Computed values

orthorhombic zirconium palladium antimonide ZrPdSb [Pnma] by r2SCAN => small-sphere absorption in water over the 400–700 nm range 13 μm²/μm³, small-sphere absorption in water over the 700–1350 nm range 5.2 μm²/μm³
tetragonal V5Fe4Co intermetallic [P4/mmm] by r2SCAN => magnetic moment per atom 0.07 Bohr magnetons per atom
rhombohedral rubidium palladium platinum oxide Rb2Pd3PtO6 [R-3m] by r2SCAN => principal EFG component Vzz at the Rb site -10.1 ×10²¹ V/m², EFG asymmetry parameter η at the Rb site 0.00, magnitude of CQ(Rb) 32.5 MHz, Rb NQR frequency ν_NQR (highest line) 16.3 MHz, principal EFG component Vzz at the O site -5.33 ×10²¹ V/m², EFG asymmetry parameter η at the O site 1
monoclinic Cu2GeO3 [Cc] by r2SCAN => average Bader volume per Cu atom 13.8 Å3, average Bader volume per Ge atom 8.0 Å3, average Bader volume per O atom 13.0 Å3
cubic vanadium molybdenum fluoride VMoF6 [Fm-3m] by HSE06 => theoretical direct gap Eg^dir 3.65 eV
La5Ir2Cu [I4/mcm], 193Ir Mössbauer spectrum by r2SCAN => isomer shift at Ir nuclei with respect to a metallic Ir absorber 2.62 mm/s
hexagonal ZnHf4PN2 [P-6m2] by r2SCAN => reflection dip wavelength λ_dip 400 nm, reflectance at the dip 43 %
cubic LiEu2CN2I3 [Fd-3m] by r2SCAN shifted to the HSE06 gap => long-wavelength limit of the optical refractive index n∞ 2.01, ion-clamped dielectric constant 4.03, refractive index at 589 nm 2.07, constringence 21, absorption threshold for vertical transitions at α = 1 μm⁻¹ 3.31 eV, theoretical onset energy in excess of the band gap Eg 0.04 eV
monoclinic Y2Ir2Ga3 intermetallic [C2/m] by r2SCAN => shortest Ir–Ga distance 2.55 angstrom, shortest Y–Ir distance 2.93 angstrom
orthorhombic palladium bismuth antimonide Pd3BiSb2 [Cmcm] by r2SCAN => Im ε_inter at ħω = 3 eV 8.3, Im ε_inter at ħω = 5 eV 5.9
trigonal hafnium tantalum nitride HfTaN [P3m1] by r2SCAN => small-sphere absorption in water over the 400–700 nm range 15 μm²/μm³, small-sphere absorption in water over the 700–1350 nm range 4.8 μm²/μm³
CsZnRuF6 [Imma] by r2SCAN => avg. Bader charge (Cs) 0.95 e, avg. Bader charge (Zn) 1.54 e, avg. Bader charge (Ru) 1.81 e, avg. Bader charge (F) -0.72 e